Computed values

## Zn diffusion along the coincidence interface between Rh (111) and the Al-terminated (0001) face of α-Al2O3, matched at 3:1 surface cells, rotated by 30°, Al2O3 strained by -2.2% and -2.2%
DFT-r2SCAN results
remark: this method missed its lab check; an idealized interface; the cell's two interfaces act on each other across the thin layer
migration energy of the Zn–vacancy pair on Rh sites along [-101]: 1.58 eV
migration energy of the Zn–vacancy pair on Rh sites along [1-21]: 1.58 eV

## Zn diffusion along the coincidence-site-lattice interface between Rh(111) and O-terminated α-quartz SiO2(0001), matched at 13:4 surface cells, rotated by 13.9°, SiO2 strained by -1.5% and -1.5%
RPBE results
remark: the same calculation in r2SCAN missed its lab check; an idealized interface
migration energy of the Zn–vacancy pair on Rh sites along [-101]: 2.10 eV
migration energy of the Zn–vacancy pair on Rh sites along [1-21]: 2.10 eV
E_m^[-101] (Zn interstitial/interstitialcy): 1.17 eV
E_m^[1-21] (Zn interstitial/interstitialcy): 1.17 eV